| compound | system | theory | remark | result |
|---|---|---|---|---|
| indium-doped wurtzite AlN (16.7% of cation sites) | (0001)-oriented film at +3% epitaxial strain, biaxial, one Al40In8N48 special quasirandom structure, uniform switching through the hexagonal layered (h-BN-type) phase | HSE06 on r2SCAN+rVV10 geometries | not checked against measurements | ferroelectric switching barrier 301.4 meV per formula unit |
| Li dissolved interstitially in a-SiCN:H with 39% H | charge state 0, ground-state site in each structural model, averaged over models | r2SCAN | the glass is a bond-switching model; charge or spin leaves the guest in some cells | net Bader charge of Li 0.89 e; spin moment of the whole cell (N↑ − N↓) 1 Bohr magnetons |
| gaseous CHFCl | name: chlorofluoromethyl radical | ωB97X-D3(BJ) | - | Hirshfeld spin density on F 0.12; Hirshfeld spin density on Cl 0.16 |
| gas-phase electron-impact dissociative ionization Hf(O)H + e⁻ → O⁺ + HfH + 2e⁻ | - | r2SCAN-D4//ωB97X-D3(BJ) | not checked against measurements | thermodynamic threshold energy at 0 K 21.78 eV |